DFT results

tetragonal Rb2USCl5 (space group #107) by r2SCAN+U → U-site μ_spin magnitude (incl. SOC) 1.04 μ_B
trigonal Rb3OsBr2F6 (space group #164) by DFT-r2SCAN → Os-site μ_spin magnitude (incl. SOC) 1.37 μ_B
tetragonal Ti2VPtC (titanium vanadium platinum carbide) (space group #123) by DFT-r2SCAN → V-site μ_spin magnitude (incl. SOC) 0.97 μ_B
monoclinic ordered NpBr0.5Cl2.5 (space group #6) by r2SCAN+rVV10 → Np-site μ_spin magnitude (incl. SOC) 3.62 μ_B
cubic intermetallic CoRhZnSn (space group #216) by DFT-r2SCAN → Co-site μ_spin magnitude (incl. SOC) 1.38 μ_B
trigonal Y3SnCN (space group #164) by DFT-r2SCAN → C-site μ_spin magnitude (incl. SOC) 0.17 μ_B, total spin moment M_spin with spin–orbit coupling (SOC) 0.22 μB per formula unit
orthorhombic NaYbMnO3 (sodium ytterbium manganese oxide) (space group #63) by r2SCAN+U → Yb-site μ_spin magnitude (incl. SOC) 0.83 μ_B, Mn-site μ_spin magnitude (incl. SOC) 3.71 μ_B
trigonal AcPtPuO6 (actinium platinum plutonium oxide) (space group #163) by DFT-r2SCAN → Pu-site μ_spin magnitude (incl. SOC) 2.69 μ_B, total spin moment M_spin with spin–orbit coupling (SOC) 2.87 μB per formula unit
monoclinic Li2UV2Se6 (lithium uranium vanadium selenide) (space group #12) by DFT-r2SCAN → U-site μ_spin magnitude (incl. SOC) 1.62 μ_B, V-site μ_spin magnitude (incl. SOC) 2.04 μ_B, total spin moment M_spin with spin–orbit coupling (SOC) 5.93 μB per formula unit
tetragonal intermetallic ZrVPt6 (space group #123) by DFT-r2SCAN → V-site μ_spin magnitude (incl. SOC) 1.70 μ_B, total spin moment M_spin with spin–orbit coupling (SOC) 1.57 μB per formula unit
LiCe3Pa3S8 (space group R-3m) by DFT-r2SCAN → Ce-site μ_spin magnitude (incl. SOC) 0.97 μ_B, Pa-site μ_spin magnitude (incl. SOC) 0.81 μ_B, total spin moment M_spin with spin–orbit coupling (SOC) 0.15 μB per formula unit
triclinic KPuH2Br8 (space group #2) by r2SCAN+rVV10 → Pu-site μ_spin magnitude (incl. SOC) 3.24 μ_B
trigonal intermetallic VWFe4 (space group #164) by DFT-r2SCAN → V-site μ_spin magnitude (incl. SOC) 2.08 μ_B, total spin moment M_spin with spin–orbit coupling (SOC) 7.24 μB per formula unit
BaOs2O8 (space group C2/m) by r2SCAN+rVV10 → Os-site μ_spin magnitude (incl. SOC) 0.27 μ_B
monoclinic CeCmCl5 (space group #11) by r2SCAN+U → Ce-site μ_spin magnitude (incl. SOC) 1.23 μ_B, absolute local spin moment on curium including SOC 6.68 μ_B
cubic KAmO3 (potassium americium oxide) (space group #221) by DFT-r2SCAN → Am-site μ_spin magnitude (incl. SOC) 3.76 μ_B